{"formula": "Pt3Si", "sg": "Pm-3m, cubic", "xc": "rev-vdW-DF2", "density of states within about 0.2 eV of the Fermi level [states/eV per atom]": 0.375, "mean Fermi velocity [10⁵ m/s]": 3.184, "shear modulus (Hill average) [GPa]": 62.23, "Young's modulus (Hill average) [GPa]": 171.8, "elastic constant C11 [GPa]": 309.2, "elastic constant C12 [GPa]": 205.1}
{"formula": "NaAlSiO4", "sg": "C2, monoclinic", "xc": "DFT-r2SCAN", "electron effective mass [m_e]": 0.49}